With HSE06 ΔSCF on r²SCAN+rVV10 geometries, we obtain for a surface Hf atom (bonded to 6 O, and to N of the adsorbate; 1.8 Å below the adsorbate-free surface's top heavy atom; one of 2 alike) beside the adsorbed product of the step O-Hf(C5H5)(NMe2)2* + O3 → O-Hf(NMe2)2(C5H5O3)* (earlier: HfCp(NMe2)3 binds at O-H and loses NMe2 as HNMe2) on HfO2(-111) (monoclinic, hydroxylated, 2.3 terminal OH nm⁻² + 2.3 bridging OH nm⁻²) (at a coverage of 0.76/nm²) (remark: its lab check passed, but had no case like this; the product may have lower forms; less sure for a transition metal in a compound) a ΔBE(Hf 4f7/2) vs. the substrate peak of 0.00 eV. With PBEsol ΔSCF on r²SCAN+rVV10 geometries, we obtain for a Hf atom (in C7H11HfN; bonded to N and 5 C, and to 2 O of the surface) of the adsorbed product of the step O-Hf(C5H5)(NMe2)2* + H → O-Hf(C5H5)(NMe2)* + HNMe2 (earlier: HfCp(NMe2)3 binds at O-H and loses NMe2 as HNMe2) on α-cristobalite SiO2(101) slab with single (Q3) silanols at a coverage of 4.9 nm⁻² (at a coverage of 0.61/nm²) (remark: not checked against measurements; the product may have lower forms; about the mean of a spin-split line; less sure for a transition metal in a compound) a core-level shift (CLS) of Hf 4f7/2 referenced to Hf with 3 N and 5 C bonded neighbors in the isolated HfCp(NMe2)3 molecule of 0.45 eV.